Computed values

| Formula | System | Theory | Remark | ⁶⁷Zn quadrupole coupling constant (C_Q) [MHz] | Quadrupolar asymmetry |
|---|---|---|---|---|---|
| amorphous InGaZnO4 | Zn atom (bonded to 4 O and 1 H; to 5 O without the defect; 1.80 Å from the defect) at an O vacancy holding two H (charge 0; as two H on metals; the missing O was bonded to 2 In, 1 Ga and 1 Zn; nearest metals Ga at 2.1 Å, In at 2.2 Å, Zn at 2.3 Å, In at 2.5 Å and Zn at 3.2 Å) | r2SCAN meta-GGA | such values missed their lab check; a learned potential made the glass; the sign means little, as η is near 1 | -19.2 | 0.96 |